Within r²SCAN, hexagonal Hf4AlB2Te (space group No. 187) (constrained to the Hf4AlC2Te lattice) is found to have a mean distance to the nearest neighbour of 2.472 Å and a mean distance from the B site to its 6 nearest neighbours of 2.329 Å.
rhombohedral MnSiO3 (space group No. 148) (constrained to the MnGeO3 lattice) was studied in r²SCAN, where its mean distance to the nearest neighbour equals 1.891 Å and its mean distance from the Si site to its 6 nearest neighbours equals 1.850 Å.
HfZr2N (space group C2) (+1% uniaxial strain along [100], other dimensions held) was studied in r²SCAN, where its mean distance to the nearest neighbour equals 2.256 Å, its shortest distance from Hf to its first shell of neighbours equals 2.239 Å and its longest distance from Hf to its first shell of neighbours equals 2.249 Å.
Within r²SCAN, RaSe2 (space group C2/c) (on the lattice of RaS2) is found to have a mean distance to the nearest neighbour of 2.680 Å and a mean distance from the Se site to its first shell of neighbours of 2.400 Å.
Within r²SCAN, rhombohedral CaY2TiO6 (space group No. 146) (constrained to the CaIn2TiO6 lattice) is found to have a mean distance to the nearest neighbour of 2.027 Å and a mean distance from the Y site to its 6 nearest neighbours of 2.253 Å.
Within r²SCAN, cubic CsRbSe (space group No. 216) (constrained to the CsRbTe lattice) is found to have a mean distance to the nearest neighbour of 3.804 Å and a mean distance from the Se site to its 8 nearest neighbours of 3.804 Å.
tetragonal RbIn4I5 (space group No. 87) (+2.25% biaxial (001) strain at constant perpendicular cell length) was studied in HSE06, where its mean distance to the nearest neighbour equals 3.499 Å, its shortest distance from Rb to its first shell of neighbours equals 3.562 Å and its longest distance from Rb to its first shell of neighbours equals 3.769 Å.
tetragonal Au2InO4 (space group No. 88) (constrained to the Cu2InO4 lattice) was studied in r²SCAN, where its mean distance to the nearest neighbour equals 2.026 Å and its mean distance from the Au site to its 4 nearest neighbours equals 2.007 Å.
Within r²SCAN, orthorhombic Al2O3 (space group No. 62) is found to have a mean distance to the nearest neighbour of 1.782 Å, a lattice constant a of 5.368 Å, a lattice constant b of 2.797 Å and a mean distance from the Al site to its first shell of neighbours of 2.233 Å.
Within r²SCAN, Sr4ZnAl (space group P4/mmm) (on the lattice of Ca4ZnAl) is found to have a mean distance to the nearest neighbour of 3.197 Å and a mean distance from the Sr site to its first shell of neighbours of 3.533 Å.
trigonal Pt9MgAl2 (space group No. 164) (constrained to the Pt9Al2Ga lattice) was studied in PBEsol, where its mean distance to the nearest neighbour equals 2.714 Å and its mean distance from the Mg site to its 12 nearest neighbours equals 2.755 Å.
Within r²SCAN, Ga3P2Sb (space group Cm) (on the lattice of Ga3As2Sb) is found to have a mean distance to the nearest neighbour of 2.461 Å and a mean distance from the P site to its 4 nearest neighbours of 2.471 Å.
Within r²SCAN, orthorhombic ScTaN2O (space group No. 26) (constrained to the YTaN2O lattice) is found to have a mean distance to the nearest neighbour of 2.017 Å and a mean distance from the Sc site to its 6 nearest neighbours of 2.374 Å.
Within r²SCAN, Ba4Cd2Sb3P (space group Cm) (on the lattice of Ba4Zn2Sb3P) is found to have a mean distance to the nearest neighbour of 2.986 Å and a mean distance from the Cd site to its 4 nearest neighbours of 2.829 Å.
Within r²SCAN, rhombohedral ZnAl4As4S (space group No. 160) (+2.4% biaxial (0001) strain at constant perpendicular cell length) is found to have a mean distance to the nearest neighbour of 2.435 Å, a shortest distance from Al to its first shell of neighbours of 2.295 Å and a longest distance from Al to its first shell of neighbours of 2.491 Å.
Within r²SCAN, orthorhombic Pd3Sn (space group No. 59) (constrained to the Cu3Sn lattice) is found to have a mean distance to the nearest neighbour of 2.647 Å and a mean distance from the Pd site to its 12 nearest neighbours of 2.709 Å.
Within r²SCAN, rhombohedral Mg4ZnO5 (space group No. 166) (+1.6% biaxial (0001) strain at constant perpendicular cell length) is found to have a mean distance to the nearest neighbour of 2.123 Å, a shortest distance from Mg to its first shell of neighbours of 2.111 Å and a longest distance from Mg to its first shell of neighbours of 2.127 Å.
orthorhombic AuGaSTe (space group No. 24) (constrained to the AgGaSTe lattice) was studied in r²SCAN, where its mean distance to the nearest neighbour equals 2.481 Å and its mean distance from the Au site to its 4 nearest neighbours equals 2.671 Å.
cubic FeRhCoSi (space group No. 216) (+2% [001] uniaxial strain, lateral dimensions fixed) was studied in r²SCAN, where its mean distance to the nearest neighbour equals 2.526 Å, its shortest distance from Si to its first shell of neighbours equals 2.526 Å and its longest distance from Si to its first shell of neighbours equals 2.526 Å.
cubic CsRbAuBr (space group No. 216) (constrained to the CsRbAuI lattice) was studied in HSE06, where its mean distance to the nearest neighbour equals 3.854 Å and its mean distance from the Br site to its 8 nearest neighbours equals 3.854 Å.
cubic ScAlRh2 (space group No. 225) (constrained to the ScZrRh2 lattice) was studied in r²SCAN, where its mean distance to the nearest neighbour equals 2.814 Å and its mean distance from the Al site to its 8 nearest neighbours equals 2.814 Å.
tetragonal RbLiGa2S4 (space group No. 82) (+3% biaxial (100) strain at constant perpendicular cell length) was studied in HSE06, where its mean distance to the nearest neighbour equals 2.468 Å, its shortest distance from Ga to its first shell of neighbours equals 2.295 Å and its longest distance from Ga to its first shell of neighbours equals 2.349 Å.
tetragonal BaLa3Pd (space group No. 107) (constrained to the BaSr3Pd lattice) was studied in r²SCAN, where its mean distance to the nearest neighbour equals 3.047 Å and its mean distance from the La site to its first shell of neighbours equals 3.036 Å.
Within r²SCAN, Zr2VAl3 (space group R-3m) (+2.4% uniaxial strain along [0001], other dimensions held) is found to have a mean distance to the nearest neighbour of 2.815 Å, a shortest distance from V to its first shell of neighbours of 2.705 Å and a longest distance from V to its first shell of neighbours of 2.705 Å.
Within r²SCAN, rhombohedral BaBiO3 (+2.25% biaxial (11-20) strain at constant perpendicular cell length) is found to have a mean distance to the nearest neighbour of 2.293 Å.
Within r²SCAN, monoclinic AcInSe2 (space group No. 11) (constrained to the AcInTe2 lattice) is found to have a mean distance to the nearest neighbour of 2.974 Å and a mean distance from the Se site to its first shell of neighbours of 3.262 Å.
Within PBEsol, CuInSn (space group P2/m) (on the lattice of AgInSn) is found to have a mean distance to the nearest neighbour of 2.848 Å and a mean distance from the Cu site to its 11 nearest neighbours of 2.933 Å.
rhombohedral CdAlF6 (space group No. 148) was studied in r²SCAN, where its mean distance to the nearest neighbour equals 1.846 Å and its mean distance from the Al site to its 6 nearest neighbours equals 1.799 Å.
Within r²SCAN, orthorhombic CuPtAl2 (space group No. 65) (constrained to the IrPtAl2 lattice) is found to have a mean distance to the nearest neighbour of 2.640 Å and a mean distance from the Cu site to its 12 nearest neighbours of 2.719 Å.
B1 AlN (+1% biaxial (001) strain at constant perpendicular cell length) was studied in r²SCAN, where its mean distance to the nearest neighbour equals 2.017 Å, its shortest distance from N to its first shell of neighbours equals 2.017 Å and its longest distance from N to its first shell of neighbours equals 2.037 Å.
galena (PbS) (space group No. 225) (+3% [110] uniaxial strain, lateral dimensions fixed) was studied in r2SCAN+rVV10, where its mean distance to the nearest neighbour equals 2.971 Å, its shortest distance from S to its first shell of neighbours equals 2.971 Å and its longest distance from S to its first shell of neighbours equals 3.015 Å.
trigonal NiCu3In2 (space group No. 164) (+2.4% biaxial (10-10) strain at constant perpendicular cell length) was studied in r²SCAN, where its mean distance to the nearest neighbour equals 2.630 Å, its shortest distance from In to its first shell of neighbours equals 2.632 Å and its longest distance from In to its first shell of neighbours equals 3.238 Å.